Computed values

Calculations on MgScInGa (space group Pmmm) with PBEsol yield a Hill-averaged Poisson ratio of 0.208, a polycrystalline longitudinal elastic wave velocity vl of 4.998 km s⁻¹, a polycrystalline transverse sound velocity of 3.036 km s⁻¹ and an elastic Debye temperature θD of 371.2 K.